Calculated properties

ordered Ta0.5Nb0.5NiAl2 (Cm) / GGA-PBEsol / density of states within about 0.4 eV of the Fermi level: 0.745 states/eV per atom
Nb6ON5 (I4/mmm) / r²SCAN / density of states within about 0.4 eV of the Fermi level: 0.548 states/eV per atom
cubic Laves phase NbCr2, Au substitutional on Nb (AuNb), 1 of 8 replaced / optB88-vdW / density of states within about 0.4 eV of the Fermi level: 1.057 states/eV per atom
TaSn2PtSe8 (P3m1), S substitutional on Se (SSe) (site 5 of 8), 1 of 32 replaced / DFT-LDA / density of states within about 0.4 eV of the Fermi level: 0.234 states/eV per atom
RhZn2Ga (P63/mmc), neutral antisite Rh on the Ga sublattice (RhGa), 32 atoms per supercell / GGA-PBEsol / density of states within about 0.4 eV of the Fermi level: 0.378 states/eV per atom
Y2Pd9Te (P4/mmm), Pt substitutional on Pd (PtPd) (site 2 of 4), 1 of 36 replaced / r²SCAN / density of states within about 0.4 eV of the Fermi level: 0.502 states/eV per atom
Pt8PdCu2 (P-1), neutral Pd-on-Cu antisite, 33-atom cell / r²SCAN / density of states within about 0.4 eV of the Fermi level: 1.149 states/eV per atom
Ta3W4Mo2 (P-3m1), neutral antisite Mo on the Ta sublattice (MoTa) (next to 1 Mo, 3 Ta and 4 W), 36 atoms per supercell / r2SCAN+rVV10+SOC / density of states within about 0.4 eV of the Fermi level: 0.443 states/eV per atom
Pd2Ni3GeSi3 (Amm2), neutral Ni vacancy (site 2 of 2), 36-atom cell / HSE / density of states within about 0.4 eV of the Fermi level: 0.266 states/eV per atom
Pt4NiAl4Co (Amm2) / GGA-PBEsol / density of states within about 0.4 eV of the Fermi level: 0.523 states/eV per atom / spin polarisation near the Fermi level: -12.89 % / shear modulus (Hill average): 84.89 GPa / Young's modulus (Hill average): 224.0 GPa / highest zone-centre vibration of the computed cell: 364.3 cm⁻¹ / largest spin moment on one atom: 0.188 μB
Y2Sc4Ge3O2 (I4/mmm), neutral vacant Y site (VY), 33 atoms per supercell / GAM / density of states within about 0.4 eV of the Fermi level: 0.432 states/eV per atom
Rh2PdCu9 (P4/mmm), Ni substitutional on Cu (NiCu) (site 3 of 4), 1 of 36 replaced / r²SCAN / density of states within about 0.4 eV of the Fermi level: 0.719 states/eV per atom
VCo3Si5 (I-4m2), Pd substituting for Co (next to 8 Si), 1 in 12 / HSEsol+SOC / density of states within about 0.4 eV of the Fermi level: 0.222 states/eV per atom
Rh4Co (I4/m), neutral antisite Co on the Rh sublattice (CoRh), 30 atoms per supercell / BEEF-vdW / density of states within about 0.4 eV of the Fermi level: 1.431 states/eV per atom / spin polarisation near the Fermi level: -4.27 % / net spin moment of the cell: 15.58 μB / largest spin moment on one atom: 1.720 μB
Mg5Si3 (I4/mcm) / GGA-PBEsol / density of states within about 0.4 eV of the Fermi level: 0.349 states/eV per atom
Y2AgZn4Al3 (P-4m2), neutral vacant Al site (VAl) (4-fold site), 30 atoms per supercell / HSE / density of states within about 0.4 eV of the Fermi level: 0.367 states/eV per atom
Y3Ni2AuIn3 (P31m), neutral Ni vacancy, 27-atom cell / r2SCAN+rVV10 / density of states within about 0.4 eV of the Fermi level: 0.570 states/eV per atom
Fe5PtPd2Ni2 (P4mm) / r²SCAN / density of states within about 0.4 eV of the Fermi level: 0.678 states/eV per atom / spin polarisation near the Fermi level: -59.78 % / largest spin moment on one atom: 3.228 μB
HfRh6Sb (P4/mmm) / r2SCAN-L / density of states within about 0.4 eV of the Fermi level: 0.732 states/eV per atom
La2Ag2O5 (C2/m), Zn substituting for Ag, 1 in 8 / r²SCAN / density of states within about 0.4 eV of the Fermi level: 0.174 states/eV per atom
Hf3ZrGaSi (C2) / HISS / density of states within about 0.4 eV of the Fermi level: 0.493 states/eV per atom / energy of mixing from Zr4GaSi and Hf4GaSi in the I422 structure: 0.921 meV/atom
TiMo5Ge2 (P-4m2), neutral antisite Ge on the Mo sublattice (GeMo) (next to 2 Ti), 32 atoms per supercell / r²SCAN / density of states within about 0.4 eV of the Fermi level: 0.483 states/eV per atom
Ti3Pd2PtGe2Si (Amm2) / HSE (remark: doubtful: the average over energy may be far from the value at the Fermi level itself, and can even change the other way) / density of states within about 0.4 eV of the Fermi level: 0.388 states/eV per atom
Ga4Al2N5As (P3m1), C substitutional on N (CN) (site 5 of 5), 1 of 15 replaced / DFT-LDA / density of states within about 0.4 eV of the Fermi level: 0.050 states/eV per atom
ordered BaMg0.5Zn1.5Ga2 (C222), Au substitutional on Zn (AuZn) (5-fold site), 1 of 9 replaced / HSE / density of states within about 0.4 eV of the Fermi level: 0.446 states/eV per atom
Y2PdGa7 (P4mm), neutral H interstitial, 30-atom cell / BEEF-vdW / density of states within about 0.4 eV of the Fermi level: 0.311 states/eV per atom
MnFe5CoNi5 (P4mm), Cu substituting for Ni (site 2 of 5), 20% Cu / GGA-PBEsol / density of states within about 0.4 eV of the Fermi level: 1.001 states/eV per atom / spin polarisation near the Fermi level: -11.21 % / net spin moment of the cell: 15.25 μB / largest spin moment on one atom: 2.520 μB
Pd2Ge (I4/mmm), Zn substitutional on Ge (ZnGe), 1 of 8 replaced / HSE / density of states within about 0.4 eV of the Fermi level: 0.345 states/eV per atom
CaZn4Ge3 (P4/mmm), Sn substitutional on Ge (SnGe) (8-fold site), 1 of 12 replaced / r2SCAN+SOC / density of states within about 0.4 eV of the Fermi level: 0.171 states/eV per atom
NbWMn4 (F-43m), Mo substitutional on W (MoW), 1 of 4 replaced / DFT-LDA / density of states within about 0.4 eV of the Fermi level: 1.423 states/eV per atom / largest spin moment on one atom: 0.005 μB
Ba3ZrRu2O9 (P63/mmc), neutral vacant Ba site (VBa) (site 1 of 2), 30 atoms per supercell / GGA-PBEsol / density of states within about 0.4 eV of the Fermi level: 0.469 states/eV per atom
PtTa2Se6 (C2/m) / HSE / density of states within about 0.4 eV of the Fermi level: 0.120 states/eV per atom